Calculated properties

Q: What does DFT-r2SCAN give for the ordered Zr0.2Ti0.8 (101) surface [I4/m, no. 87] (t_film = 10.5 Å)?
A: The electron work function is 3.57 eV.

Q: What does DFT-r2SCAN give for a neutral Be monovacancy in Be2Hf [P6/mmm, no. 191] (36-atom supercell, Hf-rich conditions)?
A: The formation energy E_f is 1.53 eV.